1. tetragonal Ca₂ClFeO₃ (P4/nmm, #129), under biaxial strain of +2% in the (001) plane: DFT (r2SCAN) magnetic moment 0.70 μB/atom
2. rhombohedral LiO₆ScZr₂ (R3, #146): DFT (LDA) (remark: doubtful) direction-averaged hole mass mh (harmonic mean) 2.921 m₀
3. cubic GaLi₃N₂ (Ia3̄, #206): DFT (r2SCAN) electron effective mass 0.34 m₀
4. WTeO6 (Cmmm), +1.6% biaxial strain in the (100) plane, other dimensions held: DFT-PBEsol (remark: doubtful) direction-averaged hole mass mh (harmonic mean) 1.697 m₀
5. monoclinic Ge₃MoNb₂Si₃ (C2, #5): SevenNet-l3i5 (machine-learned potential) ΔEf -0.36 eV per atom
6. tetragonal AsCu₂GaSe₄ (I4̄, #82): DFT-PBEsol atomic volume 22.9 Å^3/atom
7. hexagonal Al₂Mo (P6₄22, #181): hybrid DFT (HSE06) computed bandgap 0.00 eV [experimental value: Al2Mo (phase not stated): band gap 0 eV (metallic, no gap)]
8. trigonal Br₆CdSbTl (P312, #149): PET-OMAD-S (machine-learned potential) atomic volume 34.8 Å^3/atom